vdW-DF2 predicts that SiH3(NMe2) adsorbed on Ru(0001), with a full layer of H in fcc hollows (adsorbed without dissociation, 0.99/nm²) has a shortest bond from adsorbate Si to surface Ru of 2.50 Å.